Calculated properties

Calculations on trigonal MoAu₂B₄ (P-3m1, No. 164) with r²SCAN yield a density of 11.42 g/cm³, a cohesive energy of 5.21 eV/atom and a states at Fermi level of 0.169 per eV per atom. Calculations on monoclinic ZrRhIr₂Au₂ (C2/m, No. 12) with r²SCAN yield a density of 16.72 g/cm³, a cohesive energy of 5.82 eV/atom and a states at Fermi level of 0.604 per eV per atom. With GGA-PBEsol, we obtain for Ba4Ge3O10 (C2/c) a density of 5.46 g/cm³ and an energy above competing phases of 35 meV/atom. Calculations on monoclinic Mo₄GaSi₇ (Pm, No. 6) with r²SCAN yield a density of 6.30 g/cm³, an energy above competing phases of 36 meV/atom, a cohesive energy of 5.23 eV/atom and a states at Fermi level of 0.18 per eV per atom. Calculations on hexagonal Sr₂CoTaO₆ (P6₃/mmc, No. 194) with r²SCAN yield a density of 6.98 g/cm³, an energy above competing phases of -24 meV/atom and a cohesive energy of 6.17 eV/atom. Calculations on hexagonal ScHfAsP (P6₃/mmc, No. 194) with r²SCAN+rVV10 yield a density of 7.19 g/cm³, an energy above competing phases of 39 meV/atom, a cohesive energy of 5.87 eV/atom and a states at Fermi level of 0.45 per eV per atom. With r²SCAN, we obtain for KPbBiTeO6 (P1) a density of 7.08 g/cm³, an energy above competing phases of -1 meV/atom and a cohesive energy of 3.91 eV/atom. With r²SCAN, we obtain for hexagonal HfPd₂Pt₆ (P6₃/mcm, No. 193) a density of 18.52 g/cm³, an energy above competing phases of 39 meV/atom, a cohesive energy of 5.91 eV/atom and a states at Fermi level of 0.84 per eV per atom.